Calculated properties

silicon carbide in Pm / SCAN (remark: doubtful: it includes the strain energy of another functional's geometry) / formation energy 0.7 eV/atom; vs lab value: SiC (cubic, beta, F-43m): formation enthalpy = -65.3 kJ/mol, or -0.338 eV/atom (298.15 K)